Calculations on gaseous InH2Me (name: dihydrido(methyl)indium) with ωB97M-V without VV10//ωB97X-D3(BJ) (remark: not checked against measurements) yield a mean static electronic polarizability ⟨α⟩ of 7.90 Å3.
Calculations on gaseous SiMe3(Me-amd) (name: (N,N'-dimethylacetamidinato)trimethylsilane) with ωB97M-V without VV10//ωB97X-D3(BJ) (remark: not checked against measurements) yield a mean static electronic polarizability ⟨α⟩ of 19.3 Å3.
Calculations on gaseous GeMe2F (name: fluorodimethylgermanium) with ωB97M-V without VV10//ωB97X-D3(BJ) (remark: not checked against measurements) yield a mean static electronic polarizability ⟨α⟩ of 8.90 Å3.
With ωB97M-V without VV10//ωB97X-D3(BJ), we obtain for gaseous MgCpH (name: (cyclopentadienyl)hydridomagnesium) (remark: not checked against measurements) a mean static electronic polarizability ⟨α⟩ of 11.8 Å3.
Calculations on gaseous Rh(CO)(CNMe) (name: carbonyl(methyl isocyanide)rhodium) with ωB97M-V without VV10//ωB97X-D3(BJ) (remark: not checked against measurements) yield a mean static electronic polarizability ⟨α⟩ of 14.7 Å3.
Calculations on gaseous GeMe(OMe) (name: methoxo(methyl)germanium) with ωB97M-V without VV10//ωB97X-D3(BJ) (remark: not checked against measurements) yield a mean static electronic polarizability ⟨α⟩ of 9.81 Å3.
Calculations on gaseous NbBr4 (name: niobium tetrabromide) with ωB97M-V without VV10//ωB97X-D3(BJ) (remark: not checked against measurements) yield a mean static electronic polarizability ⟨α⟩ of 19.8 Å3.
Calculations on gaseous W(C6H6) (name: (benzene)tungsten) with ωB97M-V without VV10//ωB97X-D3(BJ) (remark: not checked against measurements; a ground state's spin is unsure) yield a mean static electronic polarizability ⟨α⟩ of 21.4 Å3.
With ωB97M-V without VV10//ωB97X-D3(BJ), we obtain for gaseous Se(OEt)2 (name: diethoxoselenium) (remark: not checked against measurements) a mean static electronic polarizability ⟨α⟩ of 13.4 Å3.
With ωB97M-V without VV10//ωB97X-D3(BJ), we obtain for gaseous AlMe(NiPr2) (name: (diisopropylamido)(methyl)aluminium) (remark: not checked against measurements) a mean static electronic polarizability ⟨α⟩ of 20.2 Å3.
With ωB97M-V without VV10//ωB97X-D3(BJ), we obtain for gaseous In(CF3)2 (name: bis(trifluoromethyl)indium) (remark: not checked against measurements) a mean static electronic polarizability ⟨α⟩ of 11.3 Å3.
With ωB97M-V without VV10//ωB97X-D3(BJ), we obtain for gaseous Nb(NH2)4 (name: tetraamidoniobium) (remark: not checked against measurements) a mean static electronic polarizability ⟨α⟩ of 12.6 Å3.